Calculated properties

Compound & Symmetry & Functional & Remark & Computed bandgap energy [eV] & measured \\
\hline
La4Zn2S & C2/m, No. 12 & r2SCAN & - & 0.00 & - \\
Ca2Cu4GeSi & P-3m1, No. 164 & HSE06 & - & 0.00 & - \\
KLiPaS3 & P21/m & HSE06 & - & 2.10 & - \\
LiTlReBr6 & P-31c, No. 163 & HSE06 & - & 2.49 & - \\
C2H4Li2N2O6S & P21/c, No. 14 & r²SCAN+rVV10 & - & 3.82 & - \\
HgInPSe & R3m, No. 160 & GW (G₀W₀@HSE06) & - & 0.84 & - \\
Sr2NiSbO6 & C2/m & HSE06 & - & 0.96 & - \\
neodymium tin oxide (Nd2Sn2O7) & Fd-3m, No. 227 & HSE06 & 4f levels left out & 4.45 & band gap = 3.5 eV (pyrochlore) \\
C22H26CdN4O6 & C2 & HSE06 & - & 5.22 & - \\
NiVTe4 & P2/m, No. 10 & HSE06 & - & 0.00 & - \\
K4SnBr6 & R-3c, No. 167 & r²SCAN+rVV10 & - & 3.57 & - \\
Pd6AgZn5 & Immm & r2SCAN & - & 0.00 & - \\